* HF/wz-ZnO(10-10) adsorption system (6.0 molecules nm⁻², initially bare surface), periodic surface cell, 1.34 nm² in area: r2SCAN+rVV10 (remark: a rebuilt layer, which a real surface needn't reach; from a provisional projection) F-Zn ICOHP (avg.), added F attached to 1 Zn -1.83 eV, ICOBI-derived mean bond order of F–Zn bonds formed by added F having 1 Zn in the first coordination shell 0.21